Q: What does ωB97X-D3(BJ) give for the gas-phase insertion reaction of SiCl2 with RhH(CO)4 giving Rh(SiHCl2)(CO)4?
A: The Rh–H bond distance (reacting bond, first reactant) is 1.58 Å, the MBO(Rh–H) for the reacting bond in the first reactant is 0.78 and the Rh Hirshfeld charge (first reactant) is 0.16 e.